First-principles data

DFT (r2SCAN) run on MgPd4Ag in Cmmm, no. 65 finished: formation energy per atom = -0.31 eV/atom
hybrid DFT (HSE06) run on Sr16HfSn15O48 in I4/m finished: formation energy per atom = -2.34 eV/atom
DFT (r2SCAN) run on NaAuSn in Pnma finished: formation energy per atom = -0.39 eV/atom
DFT (r2SCAN) run on Sc4Co3Pt in Pmmm, no. 47 finished: formation energy per atom = -0.58 eV/atom